Simulation summary

1. melt-quenched amorphous InGaZnO4 (quench rate 3 K/ps), In atom (bonded to 5 O; to 4 O without the defect; 2.61 Å from the defect) at an O vacancy holding two H (charge +2; as one H on metal and a hydroxyl; the missing O was bonded to 3 In and 1 Zn; nearest metals In at 2.1 Å, In at 2.1 Å, In at 2.6 Å, Zn at 2.7 Å and Ga at 3.2 Å): r2SCAN (remark: not checked against measurements; a learned potential made the glass; without the cell's charged background, about 0.2 eV higher per unit of positive charge; with the core hole its sign may differ) ΔE_B(In 1s, initial state) with respect to the pristine-film In average 0.64 eV, initial-state In 1s core-level binding energy shift relative to the same atom in the defect-free structure 0.29 eV